Formula & Functional & Remark & κ_lat at T = 300 K [W m-1 K-1] \\
\hline
amorphous Fe45B26Co18Nb11 & r²SCAN & a learned potential made the glass; this method failed its lab check & 0.80 \\